According to r²SCAN+SOC, cubic mercury(II) fluoride(110) surface (21.5 Å thick) has an ionization energy of 7.36 eV.

At the PBEsol level, monoclinic CuIn2Pd8 (#12) shows a calculated Eg of 0.00 eV.

At the PBEsol level, a neutral Cl vacancy in RbCaCl3 (R3c) (30-atom cell) shows a net μ_spin per cell of 1 μB and a maximum site-projected spin moment of 0.061 μB.

According to r²SCAN+D3(BJ), a sheet of trigonal Cl2PRh (#156) (2-layer slab) has a cleavage energy Ecl of 0.33 J m-2.

According to mBEEF, the (100) surface of Ag2AlBSe4 (I-4) (8.6 Å film) has an ionization energy of 5.84 eV.

At the LDA level, tetragonal AgAl2CuTe4 (#82) shows an atomic volume of 27.7 Å³ per atom.

According to HSE06, monoclinic GeNiTa2(010) surface (#11) (3.6 Å thick) has a calculated Eg of 0.00 eV.

According to OFR2, monoclinic Pd5Se (#12) has a DOS within ~0.2 eV of EF of 0.775 states/eV per atom.